Relaxed structures from a DFT study of the etch step (*Si)2(*SiH)Si• + CH3F(g) → (*Si)2(*SiH)SiF + CH3(g) (the dangling bond taking F from CH3F) on Si(100)-(2×1), with one H on each dimer atom

They can include metastable forms, forms that only their symmetry keeps from distorting, and reference structures, such as a clean host or a free molecule. Many lattices were held, and may come from another functional. Learned potentials proposed many of the starting structures, and made any amorphous part.

A slab (1 C, 1 F, 26 H and 56 Si atoms, net moment 1 μB), relaxed in r2SCAN+rVV10 with the first 32 atoms held:
84
Lattice="10.8715 0 0 0 10.8715 0 0 0 27.5" pbc="T T F"
H 0.806 0.806 6.005
H 6.239 0.804 6
H 1.912 1.912 6.005
H 7.35 1.914 6
H 3.524 3.524 6.005
H 8.957 3.522 6
H 4.63 4.63 6.005
H 10.068 4.632 6
H 0.804 6.239 6
H 6.242 6.242 6.005
H 7.348 7.348 6.005
H 1.914 7.35 6
H 3.522 8.957 6
H 8.959 8.959 6.005
H 4.632 10.068 6
H 10.066 10.066 6.005
Si 0 0 6.928
Si 5.436 0 6.928
Si 2.718 2.718 6.928
Si 8.154 2.718 6.928
Si 0 5.436 6.928
Si 5.436 5.436 6.928
Si 2.718 8.154 6.928
Si 8.154 8.154 6.928
Si 4.077 1.359 8.287
Si 9.513 1.359 8.287
Si 1.359 4.077 8.287
Si 6.795 4.077 8.287
Si 4.077 6.795 8.287
Si 9.513 6.795 8.287
Si 1.359 9.513 8.287
Si 6.795 9.513 8.287
Si 8.128 0.025 9.641
Si 5.454 2.7 9.645
Si 10.852 2.74 9.641
Si 8.18 5.412 9.639
Si 2.693 5.459 9.643
Si 0.024 8.129 9.641
Si 5.415 8.175 9.64
Si 2.742 10.848 9.639
Si 1.364 1.361 10.914
Si 4.071 4.081 10.922
Si 6.798 6.792 10.912
Si 9.513 9.513 10.911
Si 6.793 1.363 11.08
Si 9.517 4.079 11.078
Si 1.358 6.795 11.084
Si 4.077 9.511 11.075
Si 0 0.004 12.219
Si 2.716 2.723 12.239
Si 5.432 5.44 12.23
Si 8.156 8.152 12.223
Si 5.432 0 12.475
Si 8.157 2.724 12.476
Si 10.869 5.438 12.487
Si 2.715 8.159 12.479
Si 9.591 1.285 13.71
Si 4.001 1.432 13.72
Si 1.428 4.007 13.735
Si 6.717 4.155 13.712
Si 4.145 6.729 13.723
Si 9.433 6.875 13.726
Si 6.872 9.439 13.707
Si 1.278 9.595 13.712
Si 2.209 0.504 14.936
Si 0.504 2.204 14.939
Si 4.936 3.219 14.93
Si 3.243 4.917 14.904
Si 7.63 5.95 14.93
Si 5.938 7.66 14.931
Si 10.362 8.672 14.933
Si 8.658 10.37 14.923
H 2.58 0.115 16.328
H 0.115 2.562 16.336
H 5.326 2.831 16.316
H 7.98 5.569 16.331
H 5.576 8.045 16.326
H 10.741 8.318 16.331
H 8.278 10.751 16.316
H 10.504 5.394 16.514
C 10.738 5.592 17.564
F 1.183 6.031 17.648
H 10.08 6.372 17.952
H 10.635 4.676 18.15

A slab (1 C, 1 F, 26 H and 56 Si atoms, net moment 1 μB), relaxed in r2SCAN+rVV10 with the first 32 atoms held:
84
Lattice="10.8715 0 0 0 10.8715 0 0 0 27.5" pbc="T T F"
H 0.806 0.806 6.005
H 6.239 0.804 6
H 1.912 1.912 6.005
H 7.35 1.914 6
H 3.524 3.524 6.005
H 8.957 3.522 6
H 4.63 4.63 6.005
H 10.068 4.632 6
H 0.804 6.239 6
H 6.242 6.242 6.005
H 7.348 7.348 6.005
H 1.914 7.35 6
H 3.522 8.957 6
H 8.959 8.959 6.005
H 4.632 10.068 6
H 10.066 10.066 6.005
Si 0 0 6.928
Si 5.436 0 6.928
Si 2.718 2.718 6.928
Si 8.154 2.718 6.928
Si 0 5.436 6.928
Si 5.436 5.436 6.928
Si 2.718 8.154 6.928
Si 8.154 8.154 6.928
Si 4.077 1.359 8.287
Si 9.513 1.359 8.287
Si 1.359 4.077 8.287
Si 6.795 4.077 8.287
Si 4.077 6.795 8.287
Si 9.513 6.795 8.287
Si 1.359 9.513 8.287
Si 6.795 9.513 8.287
Si 8.131 0.022 9.641
Si 5.46 2.693 9.642
Si 10.848 2.743 9.642
Si 8.175 5.413 9.642
Si 2.693 5.459 9.642
Si 0.023 8.129 9.641
Si 5.413 8.176 9.642
Si 2.741 10.852 9.642
Si 1.36 1.364 10.916
Si 4.076 4.075 10.912
Si 6.794 6.795 10.917
Si 9.512 9.51 10.913
Si 6.796 1.358 11.081
Si 9.512 4.078 11.08
Si 1.356 6.792 11.082
Si 4.076 9.513 11.077
Si 0 -0.001 12.223
Si 2.724 2.719 12.235
Si 5.435 5.429 12.228
Si 8.157 8.15 12.232
Si 8.158 2.717 12.48
Si 10.865 5.437 12.486
Si 2.714 8.157 12.474
Si 5.438 10.867 12.479
Si 9.593 1.279 13.715
Si 4.006 1.427 13.72
Si 1.426 3.999 13.727
Si 6.723 4.15 13.718
Si 4.152 6.727 13.711
Si 9.433 6.869 13.734
Si 6.872 9.433 13.72
Si 1.28 9.589 13.713
Si 2.215 0.498 14.935
Si 0.512 2.196 14.939
Si 4.943 3.211 14.933
Si 3.242 4.919 14.913
Si 7.636 5.942 14.944
Si 5.939 7.646 14.937
Si 10.366 8.665 14.94
Si 8.662 10.366 14.935
H 2.587 0.116 16.329
H 0.132 2.555 16.335
H 5.301 2.855 16.338
H 7.998 5.565 16.34
H 5.552 8.025 16.326
H 10.751 8.313 16.336
H 8.287 10.75 16.327
F 2.855 5.332 16.427
H 0.17 5.246 16.587
C 10.509 5.353 17.522
H 9.982 4.507 17.94
H 10.551 6.289 18.06

A slab (1 C, 1 F, 26 H and 56 Si atoms, net moment 1 μB), relaxed in r2SCAN+rVV10 with the first 32 atoms held:
84
Lattice="10.8715 0 0 0 10.8715 0 0 0 27.5" pbc="T T F"
H 0.806 0.806 6.005
H 6.239 0.804 6
H 1.912 1.912 6.005
H 7.35 1.914 6
H 3.524 3.524 6.005
H 8.957 3.522 6
H 4.63 4.63 6.005
H 10.068 4.632 6
H 0.804 6.239 6
H 6.242 6.242 6.005
H 7.348 7.348 6.005
H 1.914 7.35 6
H 3.522 8.957 6
H 8.959 8.959 6.005
H 4.632 10.068 6
H 10.066 10.066 6.005
Si 0 0 6.928
Si 5.436 0 6.928
Si 2.718 2.718 6.928
Si 8.154 2.718 6.928
Si 0 5.436 6.928
Si 5.436 5.436 6.928
Si 2.718 8.154 6.928
Si 8.154 8.154 6.928
Si 4.077 1.359 8.287
Si 9.513 1.359 8.287
Si 1.359 4.077 8.287
Si 6.795 4.077 8.287
Si 4.077 6.795 8.287
Si 9.513 6.795 8.287
Si 1.359 9.513 8.287
Si 6.795 9.513 8.287
Si 8.13 0.024 9.641
Si 5.457 2.697 9.643
Si 10.85 2.741 9.642
Si 8.178 5.412 9.641
Si 2.694 5.459 9.642
Si 0.023 8.13 9.641
Si 5.413 8.175 9.641
Si 2.742 10.848 9.64
Si 1.36 1.358 10.913
Si 4.074 4.078 10.918
Si 6.797 6.795 10.913
Si 9.511 9.512 10.911
Si 6.795 1.361 11.08
Si 9.515 4.079 11.079
Si 1.355 6.792 11.081
Si 4.076 9.511 11.078
Si 2.717 2.719 12.232
Si 5.436 5.434 12.23
Si 8.156 8.152 12.226
Si 10.87 10.87 12.223
Si 8.158 2.721 12.478
Si 10.866 5.44 12.486
Si 2.711 8.156 12.477
Si 5.436 10.868 12.475
Si 9.59 1.282 13.713
Si 4.002 1.427 13.714
Si 1.423 4.001 13.724
Si 6.727 4.156 13.719
Si 4.15 6.731 13.716
Si 9.432 6.875 13.728
Si 6.871 9.436 13.711
Si 1.276 9.589 13.718
Si 2.211 0.502 14.931
Si 0.508 2.202 14.935
Si 4.943 3.212 14.927
Si 3.251 4.904 14.869
Si 7.643 5.948 14.942
Si 5.942 7.651 14.933
Si 10.356 8.668 14.937
Si 8.656 10.37 14.929
F 0.022 5.469 16.129
H 2.587 0.127 16.327
H 0.132 2.554 16.336
H 5.312 2.841 16.324
H 7.999 5.574 16.342
H 5.561 8.032 16.325
H 10.729 8.319 16.34
H 8.274 10.747 16.322
H 1.448 4.99 17.481
C 0.413 5.338 17.463
H 10.625 4.613 17.943
H 0.327 6.315 17.942

A slab (1 C, 1 F, 26 H and 56 Si atoms, net moment 1 μB), relaxed in r2SCAN+rVV10 with the first 32 atoms held:
84
Lattice="10.8715 0 0 0 10.8715 0 0 0 27.5" pbc="T T F"
H 0.806 0.806 6.005
H 6.239 0.804 6
H 1.912 1.912 6.005
H 7.35 1.914 6
H 3.524 3.524 6.005
H 8.957 3.522 6
H 4.63 4.63 6.005
H 10.068 4.632 6
H 0.804 6.239 6
H 6.242 6.242 6.005
H 7.348 7.348 6.005
H 1.914 7.35 6
H 3.522 8.957 6
H 8.959 8.959 6.005
H 4.632 10.068 6
H 10.066 10.066 6.005
Si 0 0 6.928
Si 5.436 0 6.928
Si 2.718 2.718 6.928
Si 8.154 2.718 6.928
Si 0 5.436 6.928
Si 5.436 5.436 6.928
Si 2.718 8.154 6.928
Si 8.154 8.154 6.928
Si 4.077 1.359 8.287
Si 9.513 1.359 8.287
Si 1.359 4.077 8.287
Si 6.795 4.077 8.287
Si 4.077 6.795 8.287
Si 9.513 6.795 8.287
Si 1.359 9.513 8.287
Si 6.795 9.513 8.287
Si 8.129 0.025 9.642
Si 5.456 2.697 9.644
Si 10.85 2.741 9.642
Si 8.179 5.412 9.64
Si 2.694 5.459 9.643
Si 0.023 8.13 9.641
Si 5.413 8.176 9.641
Si 2.742 10.848 9.64
Si 1.36 1.358 10.913
Si 4.073 4.079 10.919
Si 6.797 6.794 10.912
Si 9.512 9.512 10.911
Si 6.793 1.361 11.082
Si 9.514 4.076 11.08
Si 1.358 6.796 11.081
Si 4.077 9.512 11.079
Si -0.001 -0.001 12.223
Si 2.717 2.719 12.235
Si 5.437 5.435 12.23
Si 8.153 8.155 12.224
Si 5.432 0 12.48
Si 8.155 2.72 12.479
Si 10.869 5.439 12.482
Si 2.714 8.159 12.48
Si 9.592 1.284 13.711
Si 3.997 1.431 13.723
Si 1.425 4.002 13.726
Si 6.722 4.153 13.719
Si 4.153 6.73 13.715
Si 9.433 6.874 13.72
Si 6.871 9.438 13.715
Si 1.28 9.595 13.721
Si 2.204 0.511 14.944
Si 0.498 2.21 14.945
Si 4.936 3.219 14.936
Si 3.248 4.914 14.879
Si 7.643 5.946 14.937
Si 5.944 7.652 14.937
Si 10.356 8.671 14.931
Si 8.656 10.373 14.93
H 2.581 0.125 16.336
H 0.099 2.578 16.333
H 5.31 2.847 16.33
H 8.021 5.571 16.333
H 5.568 8.03 16.331
H 10.722 8.305 16.332
H 8.281 10.748 16.325
H 0.183 5.511 16.474
H 1.434 6.492 17.299
C 0.718 5.675 17.415
F 1.412 4.516 17.745
H 0.01 5.898 18.216

A slab (1 C, 1 F, 26 H and 56 Si atoms, net moment 1 μB), relaxed in r2SCAN+rVV10 with the first 32 atoms held:
84
Lattice="10.8715 0 0 0 10.8715 0 0 0 27.5" pbc="T T F"
H 0.806 0.806 6.005
H 6.239 0.804 6
H 1.912 1.912 6.005
H 7.35 1.914 6
H 3.524 3.524 6.005
H 8.957 3.522 6
H 4.63 4.63 6.005
H 10.068 4.632 6
H 0.804 6.239 6
H 6.242 6.242 6.005
H 7.348 7.348 6.005
H 1.914 7.35 6
H 3.522 8.957 6
H 8.959 8.959 6.005
H 4.632 10.068 6
H 10.066 10.066 6.005
Si 0 0 6.928
Si 5.436 0 6.928
Si 2.718 2.718 6.928
Si 8.154 2.718 6.928
Si 0 5.436 6.928
Si 5.436 5.436 6.928
Si 2.718 8.154 6.928
Si 8.154 8.154 6.928
Si 4.077 1.359 8.287
Si 9.513 1.359 8.287
Si 1.359 4.077 8.287
Si 6.795 4.077 8.287
Si 4.077 6.795 8.287
Si 9.513 6.795 8.287
Si 1.359 9.513 8.287
Si 6.795 9.513 8.287
Si 8.129 0.025 9.641
Si 5.456 2.697 9.645
Si 10.85 2.741 9.642
Si 8.178 5.412 9.64
Si 2.694 5.459 9.643
Si 0.023 8.13 9.641
Si 5.413 8.176 9.641
Si 2.742 10.848 9.64
Si 1.361 1.358 10.913
Si 4.074 4.08 10.92
Si 6.796 6.794 10.912
Si 9.511 9.512 10.911
Si 6.793 1.361 11.082
Si 9.512 4.075 11.079
Si 1.358 6.795 11.081
Si 4.078 9.513 11.079
Si -0.001 0 12.222
Si 2.718 2.718 12.234
Si 5.436 5.436 12.232
Si 8.153 8.155 12.225
Si 5.435 -0.001 12.481
Si 8.154 2.72 12.481
Si 10.866 5.439 12.479
Si 2.715 8.158 12.478
Si 9.588 1.279 13.713
Si 4.002 1.435 13.723
Si 1.425 4.005 13.72
Si 6.721 4.155 13.722
Si 4.153 6.731 13.717
Si 9.431 6.874 13.719
Si 6.872 9.436 13.718
Si 1.278 9.592 13.716
Si 2.208 0.506 14.935
Si 0.503 2.207 14.932
Si 4.934 3.225 14.939
Si 3.24 4.919 14.883
Si 7.645 5.946 14.94
Si 5.943 7.65 14.941
Si 10.363 8.662 14.935
Si 8.661 10.364 14.935
H 2.577 0.128 16.331
H 0.116 2.574 16.328
H 5.306 2.855 16.335
H 8.027 5.57 16.333
H 5.569 8.035 16.332
H 10.746 8.284 16.327
H 8.285 10.745 16.328
H 2.944 2.533 17.585
H 1.872 3.937 17.885
C 2.688 3.332 18.287
F 3.801 4.144 18.465
H 2.408 2.906 19.253

A slab (1 C, 1 F, 26 H and 56 Si atoms, net moment 1 μB), relaxed in r2SCAN+rVV10 with the first 32 atoms held:
84
Lattice="10.8715 0 0 0 10.8715 0 0 0 27.5" pbc="T T F"
H 0.806 0.806 6.005
H 6.239 0.804 6
H 1.912 1.912 6.005
H 7.35 1.914 6
H 3.524 3.524 6.005
H 8.957 3.522 6
H 4.63 4.63 6.005
H 10.068 4.632 6
H 0.804 6.239 6
H 6.242 6.242 6.005
H 7.348 7.348 6.005
H 1.914 7.35 6
H 3.522 8.957 6
H 8.959 8.959 6.005
H 4.632 10.068 6
H 10.066 10.066 6.005
Si 0 0 6.928
Si 5.436 0 6.928
Si 2.718 2.718 6.928
Si 8.154 2.718 6.928
Si 0 5.436 6.928
Si 5.436 5.436 6.928
Si 2.718 8.154 6.928
Si 8.154 8.154 6.928
Si 4.077 1.359 8.287
Si 9.513 1.359 8.287
Si 1.359 4.077 8.287
Si 6.795 4.077 8.287
Si 4.077 6.795 8.287
Si 9.513 6.795 8.287
Si 1.359 9.513 8.287
Si 6.795 9.513 8.287
Si 8.129 0.024 9.642
Si 5.456 2.697 9.644
Si 10.85 2.741 9.641
Si 8.178 5.412 9.64
Si 2.694 5.459 9.643
Si 0.023 8.13 9.641
Si 5.413 8.175 9.641
Si 2.742 10.847 9.64
Si 1.36 1.357 10.913
Si 4.074 4.079 10.919
Si 6.797 6.794 10.912
Si 9.512 9.512 10.912
Si 6.793 1.36 11.08
Si 9.514 4.078 11.078
Si 1.358 6.795 11.082
Si 4.075 9.51 11.078
Si 2.717 2.718 12.233
Si 5.434 5.438 12.231
Si 8.153 8.154 12.226
Si 0.001 10.87 12.223
Si 8.156 2.722 12.476
Si 10.867 5.44 12.483
Si 2.713 8.157 12.482
Si 5.432 10.869 12.476
Si 9.588 1.282 13.708
Si 3.999 1.429 13.719
Si 1.426 4.003 13.723
Si 6.722 4.155 13.716
Si 4.15 6.727 13.721
Si 9.434 6.878 13.725
Si 6.868 9.436 13.714
Si 1.277 9.591 13.722
Si 2.209 0.505 14.939
Si 0.503 2.203 14.932
Si 4.938 3.216 14.929
Si 3.248 4.909 14.883
Si 7.641 5.947 14.936
Si 5.941 7.652 14.94
Si 10.355 8.675 14.94
Si 8.653 10.372 14.927
H 2.581 0.13 16.335
H 0.117 2.571 16.327
H 5.313 2.842 16.324
H 8.015 5.568 16.333
H 5.567 8.03 16.334
H 10.717 8.324 16.342
H 8.275 10.756 16.319
H 0.078 5.531 16.402
F 1.58 6.563 17.292
C 0.51 5.68 17.397
H 0.877 4.731 17.791
H 10.635 6.113 18.067
